DFT results

With r2SCAN, of the electrons alone, at long wavelengths, we obtain for Cl<sub>6</sub>LaLiTl<sub>2</sub> [Fm-3m] a birefringence of 0.000 and a refractive index of 1.850.

With r2SCAN, of the electrons alone, at long wavelengths, we obtain for Ge<sub>2</sub>SnTe<sub>3</sub> [P3m1] a birefringence of 0.616 and a refractive index of 6.280.

With r2SCAN, of the electrons alone, we obtain for BiBr2F [Cmcm] a birefringence of 1.168 and a refractive index of 2.426.

With r2SCAN, of the electrons alone, at long wavelengths, we obtain for AgTe [P2<sub>1</sub>/c] a birefringence of 0.721 and a refractive index of 3.840.

With HSE06, of the electrons alone, at long wavelengths, we obtain for FHMg [C2/m] a birefringence of 0.166 and a refractive index of 1.421.

With r2SCAN, of the electrons alone, at long wavelengths, we obtain for wurtzite MgS [P6<sub>3</sub>mc] a birefringence of 0.023 and a refractive index of 1.939. Measurements on MgS (Fm-3m) find a refractive index of 2.271 (at 589 nm, 298 K).

Calculations on BiSbSeS2 [R3m] with r2SCAN, of the electrons alone, at long wavelengths yield a birefringence of 1.128 and a refractive index of 3.857.

Calculations on BeBr<sub>3</sub>K [Immm] with r2SCAN, of the electrons alone yield a birefringence of 0.039 and a refractive index of 1.681.

With HSE06, of the electrons alone, at long wavelengths, we obtain for SrSbO2Br [Cmcm] a birefringence of 0.131 and a refractive index of 1.980.

With r2SCAN, of the electrons alone, at long wavelengths, we obtain for BaCl<sub>6</sub>Zn<sub>2</sub> [P2] a birefringence of 0.047 and a refractive index of 1.704.

With HSE06, of the electrons alone, at long wavelengths, we obtain for BiNbO<sub>4</sub> [C2/c] a birefringence of 0.169 and a refractive index of 2.386.

With r2SCAN, of the electrons alone, at long wavelengths, we obtain for 2H-MoS2 [P63/mmc] a birefringence of 1.431 and a refractive index of 3.424. In experiments on it, the size of the birefringence is 2.3 (single crystal) and the refractive index is 4.7 (molybdenite, at 589.3 nm).